Formula, Space group, System, Functional, Remark, Result
sapphire (Al2O3), -, "vacancy-Ge pair (V_Al–Ge_Al), q = -1, S = 1/2, approximately C1 symmetry", r2SCAN on HSE06 geometries, -, total spin population on the Al atoms -0.02 electrons; total spin population on the Ge atoms 0.00 electrons; total spin population on the O atoms 1.02 electrons
alpha-quartz SiO2, P3_221, "H-Al pair (H_i–Al_Si), q = +1, S = 1/2, approximately C1 symmetry", r2SCAN on HSE06 geometries, "HSE06, which gave the structure, may spread the hole too far", total spin population on the Al atoms -0.01 electrons; total spin population on the H atoms 0.00 electrons; total spin population on the O atoms 1.03 electrons; total spin population on the Si atoms -0.02 electrons
diamond cubic Si, Fd-3m, "Al on Si's site next to B on Si's site, charge -1, spin 1/2, about C3v symmetry", PBEsol on HSE06 geometries, probably depends on the cell's size, total spin population on the Al atoms 0.06 electrons; total spin population on the B atoms 0.13 electrons; total spin population on the Si atoms 0.81 electrons
wurtzite AlN, P63mc, "P on Al's site, charge -1, spin 1/2, about Cs symmetry", PBEsol on HSE06 geometries, this charge is never the stable one, total spin population on the Al atoms 0.16 electrons; total spin population on the N atoms 0.38 electrons; total spin population on the P atoms 0.46 electrons
monoclinic HfO2, P21/c, "Al on Hf's site next to N on O's site, charge +3, spin 1/2, on the O site with 3 Hf at a mean 2.08 Å, about C1 symmetry", r2SCAN on HSE06 geometries, -, total spin population on the Al atoms 0.01 electrons; total spin population on the Hf atoms 0.04 electrons; total spin population on the N atoms 0.55 electrons; total spin population on the O atoms 0.40 electrons
InGaZnO4, P2/m, "Zn-Al pair (Zn_Ga–Al_Ga), row-ordered Ga/Zn, charge state 0, S = 1/2, approximate Cs symmetry", r2SCAN on HSE06 geometries, -, total spin population on the Al atoms -0.01 electrons; total spin population on the Ga atoms 0.00 electrons; total spin population on the In atoms 0.00 electrons; total spin population on the O atoms 0.96 electrons; total spin population on the Zn atoms 0.05 electrons